Simulation summary

## Nb [Im-3m], C migration by the interstitial mechanism, path: the lowest for long-range travel
DFT (r2SCAN) results
remark: an unconfirmed saddle
diffusion barrier: 1.39 eV

## RuO(CH₂CHCHCH₂)* dissociation to Ru(CH₂CHCHCH₂)* + O* at the (10-15) surface of ruthenium
r2SCAN+rVV10//rev-vdW-DF2 results
remark: the same calculation in rev-vdW-DF2 missed its lab check; a bond is so stretched that an adsorbate may be little more than its pieces
intrinsic activation energy of the surface step, from the adsorbed reactant: 0.31 eV

## the reaction AlH3(N(CH3)3)* → AlH3* + N(CH3)3* on Mo(110) precovered with 10.7 F per nm², 1.12 nm² cell
RPBE//rev-vdW-DF2 results
remark: the layer rearranges into a higher form than its reference, and a lower one may exist; an adsorbed state may be short-lived; it may split as it lands; the layer has a lower arrangement that the search missed; the barrier may be too high, as the path starts above the reactants' lowest state; only an estimate, as no saddle converged
intrinsic activation energy of the surface step, from the adsorbed reactant: 1.81 eV

## a-InGaO (In:Ga = 2:1), In atom (neighbours O at 2.09, 2.13, 2.15 and 2.15 Å; H at 1.83 Å; nearest metal Ga at 3.25 Å; 1.83 Å from the defect) at an O vacancy holding one H (charge +1; as H on metal; the missing O was bonded to 2 In and 1 Ga; nearest metals Ga at 1.9 Å, In at 2.0 Å, In at 2.1 Å, Ga at 3.4 Å and In at 3.6 Å)
DFT (r2SCAN) results
remark: not checked against measurements; a learned potential made the glass; without the cell's charged background, about 0.2 eV higher per unit of positive charge; with the core hole its sign may differ
initial-state In 1s core-level binding energy shift relative to the In average in the defect-free film: 0.23 eV
In 1s BE shift (initial state only, same atom, defective minus pristine): 0.55 eV

## gas-phase reaction Al(dmap)(CH3)2 → Al(CH3N(CH3)CH2CH(CH2)O)(CH3) + CH4, dmap: 1-dimethylamino-2-propoxide
transition-state theory on ωB97M(2)//PBE0-D3(BJ) with Lindemann falloff results
remark: the same calculation in ωB97M-V missed its lab check on main-group rates
log10 k (s⁻¹) at 300 °C in 100 Pa N₂: -13.9

## Ti(C2H5)CpCl2 adsorbed on Al-terminated Al3Ti(110)
optB88-vdW//rev-vdW-DF2 results
remark: the same calculation in rev-vdW-DF2 missed its lab check; a bond is so stretched that an adsorbate may be little more than its pieces
ΔE_form (ref. Ti(s), CH₄(g), HCl(g), H₂(g)): 2.36 eV

## beta-silicon nitride [P6₃/m], N antisite on the Si site, overall spin moment 0 μB when the defect charge is -3, 1 μB when it is -4, metastable arrangement when it is -3
DD-r2SCAN results
remark: a lower electronic state was found; one charge is never the lowest (negative U); the same atoms are lower as another defect; an unsure charge correction; such values missed their lab check
reorganisation energy λ for q = -3, starting at the q = -4 equilibrium geometry: 1.39 eV

## the reaction CH3CH2CH3* → CH3CH2CH2* + H* on Ni-terminated δ-Ni2Si(100) (axes b < a < c)
rev-vdW-DF2 results
remark: this method missed its lab check
intrinsic activation energy of the surface step, from the adsorbed reactant: 0.82 eV
transition-state energy referenced to the vapour-phase reactant: 0.28 eV

## bare GaN(10-10), O atom (in ClMoO2; bonded to Mo, and to Ga of the surface) of the adsorbed product of the step MoO2Cl2 → MoO2Cl* + Cl*, coverage 1.01 per nm²
r2SCAN+rVV10 results
remark: the product may have lower forms
length of the O–Mo bond: 1.78 Å
d(O–Ga_surf): 1.96 Å
height z (z = 0 at the top heavy atom of the adsorbate-free surface): 1.6 Å

## clean TiN (100) facet, reaction MoCp2H2 → MoH2(C5H5)* + C5H5* (MoCp2H2 = bis(cyclopentadienyl)dihydridomolybdenum) at a full inhibitor layer of bis(dimethylamino)dimethylsilane (bound by SiMe2(NMe2)2 → SiC4H12N* + C2H6N*; 1.1 per nm²), less one molecule per cell,, surface cell area 1.78 nm²
rev-vdW-DF2//r2SCAN+rVV10 results
remark: not checked against measurements; a spectator ligand has slipped on or left its metal; an unconfirmed saddle; its electronic state is in doubt
apparent barrier (transition state vs. separated reactants): -0.10 eV
activation energy from the adsorbed state: 1.59 eV
TS energy on the inhibited surface relative to that on the uninhibited surface, each at its best site: 1.57 eV

## the gas-phase dissociative ionization e⁻ + AuMe2 → AuMe + CH3⁺ + 2 e⁻
CCSD(T)//ωB97X-D3(BJ) results
remark: not checked against measurements
thermochemical threshold E_th(0 K): 10.79 eV

## co-substituted Sc_Ga–O_N pair at the 180° (21-30) DW in wurtzite-phase GaN, IDB*, kink density 1 per 2.5 cells, wall displacement via kink migration, defect charge state q = +1, located at (0.333, 0.667, 0) and (0.333, 0.667, -0.5) in the non-polar reference (parent) cell, wall coverage one per 87 Å²
PBEsol on r2SCAN+rVV10 geometries results
remark: not checked against measurements; uncorrected for its images' field, which can attract the wall
defect–wall interaction energy, with attraction counted as positive: 0.101 eV
magnitude of the defect energy difference between the two domains: 0.289 eV

## Hf2Si [I4/mcm], interstitial C
RPBE + defect scattering theory results
remark: not checked against measurements
orientationally averaged specific residual resistivity (dilute limit): 50.6 μΩ cm per at.%

## shorted MIM capacitor with a wurtzite AlN(0001) dielectric and Pd(111) electrodes, 8 cation planes thick, fcc Pd strained to fit the film, abrupt single-domain model, at the interface that the polarization points toward
r2SCAN+rVV10 results
remark: not checked against measurements
areal density of Al(film)–Pd(electrode) contacts: 28.0 per nm²
shortest Al(film)–Pd(electrode) distance: 2.43 Å
mean contact distance between the film's aluminum and the electrode's palladium atoms: 2.68 Å

## a-In-Ga-Zn-O (In:Ga:Zn = 3:2:1) containing an H_i defect, averaged over samples, Fermi level at E_C, chemical potential from ½H₂
HSE06 (relaxed in HSE06) results
remark: a learned potential made the glass; not checked against measurements
E_form (q = +1, most stable site): -1.09 eV
E_form at the most stable site (q = -1, hydride only for q = -1): 0.76 eV

## [TaOCl₂(OH)₃]²⁻ dissolved in water, six-coordinate octahedral, total spin 0
ωB97M-V/SMD//B3LYP-D4 with 12 explicit outer waters results
total IAO charge on the outer water molecules: -0.42 e

## amorphous In-Ga-Zn oxide (In:Ga:Zn = 1:1:4), Zn atom (neighbours O at 1.88, 2.01 and 2.02 Å; H at 1.63 Å; nearest metal Zn at 2.72 Å; 1.63 Å from the defect) at an O vacancy holding one H (charge -1; as H on metal; the missing O was bonded to 1 Ga and 2 Zn; nearest metals Zn at 1.6 Å, Zn at 1.7 Å, Zn at 2.1 Å, Zn at 2.2 Å and Zn at 3.3 Å)
DFT (r2SCAN) results
remark: not checked against measurements; a learned potential made the glass; it may ionize in a larger cell; metals trap two of the electrons, and in HSE06 such forms are almost never as stable as charge +1; includes a lasting rearrangement of the glass; without the cell's charged background, about 0.2 eV higher per unit of positive charge; with the core hole its sign may differ
initial-state Zn 1s core-level binding energy shift relative to the Zn average in the defect-free film: 0.49 eV
Zn 1s BE shift (initial state only, same atom, defective minus pristine): 0.58 eV

## bare α-Al₂O₃ (0001) substrate, Cl atom (bonded to Al of the surface) of reacted SiH3Cl (split into SiH3 (on O) and Cl (on Al)), areal coverage of 0.73 per square nanometer
r2SCAN+rVV10 results
remark: other products may be lower
d(Cl–Al_surf): 2.14 Å
height z (z = 0 at the top heavy atom of the adsorbate-free surface): 2.6 Å

## 5-layer stack of BN in Ab Bc Ca Ac Cb stacking, bottom-up stacking notation, uppercase anions
r2SCAN+rVV10 results
remark: not checked against measurements
V_5 − V_4 (mean electrostatic potential at each layer's atoms, layers numbered from the bottom): 91.1 mV
interlayer electron transfer from layer 4 up to layer 5: -2.96 ×10¹² cm⁻²

## gaseous MoCp(CO)2⁻, singlet, anion of: dicarbonyl(cyclopentadienyl)molybdenum
ωB97X-D3(BJ) results
Mo partial atomic charge (Hirshfeld): 0.26 e
Hirshfeld charge of the cyclopentadienyl ligand: -0.43 e
net Hirshfeld charge of each carbonyl (CO) ligand: -0.41 e

## an O vacancy in amorphous Ga-Zn oxide (Ga:Zn = 1:1), Fermi level at the conduction band minimum, against ½O2
HISS results
remark: a learned potential made the glass; not checked against measurements
sample-to-sample standard deviation of the sum of the lowest formation energy and the long-range migration barrier, charge state +2: 0.23 eV

## fcc Ir symmetric tilt Σ5 (210)/[001] GB with C solute, optimal segregation site, A = 0.83 nm² per solute atom
DFT (r2SCAN) results
shortest C–Ir interatomic distance involving the solute: 2.04 Å
Bader charge of solute C: -0.63 e
C solute Voronoi volume: 10.0 Å3

## amorphous SiO₂ with a surface OH concentration of 4.1 × 10¹⁴ cm⁻², etch step (*O)3SiCl + HCl(g) + H2O(g) → (*O)2SiCl2 + *OH + H2O(g) (HCl breaking the Si-O back bond, with H2O as the proton's relay), Si center with bond distances of 1.60, 1.62 and 1.64 Å to O and 2.04 Å to Cl before reaction, 1.64 Å bond cleaved, 1.45 nm² simulation cell
r2SCAN+rVV10 results
remark: one patch of a glass that a learned potential made; one site of one small amorphous model; the reference surface relaxed to a lower form; the surface is metastable, as it has a lower form
position of the slab's highest filled level prior to reaction, with the vacuum level set to zero: -8.24 eV
energy of the lowest unoccupied state of the initial slab, referenced to vacuum: -2.04 eV
Δμ_⊥ per cell (initial surface → TS, outward positive): -0.39 e Å

## amorphous InGaZnO₄ containing an H_i defect, independent structural model 1 with 168 atoms
DD-PBE0 results
remark: a learned potential made the glass; the activation energy is too high, to judge by measurements; the highest saddle's energy is only estimated
long-range migration barrier from the lowest-energy site, charge state +1: 1.49 eV

## cyclo[C(CCH)CCHCHCH] adsorbed on Al/Ir-terminated IrAl(110)
optB88-vdW//rev-vdW-DF2 results
remark: the same calculation in rev-vdW-DF2 missed its lab check
formation energy relative to CH₄(g) and H₂(g): 8.37 eV

## Zr2CuGe4 [Cmcm], r2SCAN structure, axes c < a < b
DFT (PBEsol) results
areal ballistic conductance for transport normal to the (001) plane: 0.367 ×10¹⁵ S/m²
areal ballistic conductance for transport normal to the (100) plane: 0.389 ×10¹⁵ S/m²
areal ballistic conductance for transport normal to the (010) plane: 0.177 ×10¹⁵ S/m²
areal ballistic conductance for transport normal to the (110) plane: 0.388 ×10¹⁵ S/m²
areal ballistic conductance for transport normal to the (101) plane: 0.342 ×10¹⁵ S/m²
areal ballistic conductance for transport normal to the (011) plane: 0.366 ×10¹⁵ S/m²

## shorted capacitor of wurtzite Al0.67Sc0.33N (0001) on Pt(111) and under Al(111), 8 cation planes thick, ordered alloy with zigzag chains of the rarer cation, fcc Pt and fcc Al strained to fit the film, abrupt single-domain model, polarized toward the top interface, at the interface that the polarization points toward
r2SCAN+rVV10 results
remark: not checked against measurements
interfacial separation (outermost film cations to first electrode plane): 2.73 Å
corrugation of the electrode plane nearest the film: 0.03 Å
Q_Bader/A of the electrode's nearer half: -2.66 e/nm²
average Bader charge of the film's outermost N atoms: -2.24 e
largest outward offset of the film's N from its terminal cation layer: -0.50 Å

## Si dangling bond (backed by three N) with added Cl near the interface of SiO2 on Si3N4, d_int = 6.8 Å (in a-Si₃N₄, from interface #1)
HISS results
remark: one site in one model; a metastable level in HSE06; the glass itself may hold the carrier; a lower structure may be missing; the same calculation in HSE06 missed its lab check
(+1/0) charge transition level above the VBM of amorphous Si₃N₄: 0.60 eV

## the reaction BH2OC(CH3)(CHC(CH3)(O))* → acac* + BH2* on Rh(111), acac: acetylacetonate
RPBE//rev-vdW-DF2 results
remark: the reactant is unbound in this method, so this means little
intrinsic activation energy of the surface step, from the adsorbed reactant: 0.57 eV

## clean Si₀.₅Ge₀.₅(001) 2x1, reaction PH3(g) → PH2* + H* (dissociative adsorption) at the two atoms of one dimer (bare Si and bare Si), 2.46 nm² supercell
transition-state theory on RPBE//r2SCAN+rVV10 results
remark: r2SCAN+rVV10 missed its lab check on barriers; one random arrangement of the alloy
base-10 logarithm of the per-site rate (s⁻¹, per free site) of barrier crossing from the gas at 1 Torr and 400 °C: 1.5
base-10 logarithm of the per-site rate (s⁻¹, per free site) of barrier crossing from the gas at 1 Torr and 600 °C: 1.7
base-10 logarithm of the per-site rate (s⁻¹, per free site) of barrier crossing from the gas at 1 Torr and 800 °C: 1.9
base-10 logarithm of the per-site rate (s⁻¹, per free site) of barrier crossing from the gas at 1 Torr and 1000 °C: 2.0
log10[k(400 °C)/s⁻¹], starting from the adsorbed state: 7.0
log10[k(600 °C)/s⁻¹], starting from the adsorbed state: 8.3

## unsupported (-101) nanosheet comprising 6 cationic layers of m-ZrO₂ (P21/c), bare surfaces
r2SCAN+rVV10 results
remark: not checked against measurements
cation layer 1 effective coordination number (layers numbered from the surface, mean of top and bottom): 4.8
cation layer 2 effective coordination number (layers numbered from the surface, mean of top and bottom): 6.8
cation layer 3 effective coordination number (layers numbered from the surface, mean of top and bottom): 7.0

## amorphous In-Ga-Zn-O (In:Ga:Zn = 4:2:3), In atom (neighbours O at 2.08, 2.09, 2.17, 2.24, 2.37 and 2.40 Å; nearest metal In at 3.01 Å), undefected host, quenched structure no. 2
DFT (r2SCAN) results
remark: not checked against measurements; a learned potential made the glass
initial-state In 1s core-level binding energy shift relative to the In average in the defect-free film: 0.23 eV